Calculated properties

a-SiO₂ (4.1 Si-CH₃/nm²), etch step (*O)2Si(CH3)2 + HF(g) + NH3(g) → (*O)SiF(CH3)2 + *OH + NH3(g) (HF breaking the Si-O back bond, with NH3 as the proton's relay), site: Si, initial bonds: O 1.64 Å, O 1.65 Å, C 1.84 Å, C 1.85 Å, bond broken: 1.64 Å, cell area: 1.45 nm² | r²SCAN+rVV10 (remark: not checked against measurements; may include the release of crowding strain; one patch of a glass that a learned potential made; one site of one small amorphous model) | overall reaction energy (isolated reactants to isolated products) -0.49 eV | final-state energy relative to the separated reactants (products still adsorbed) -1.16 eV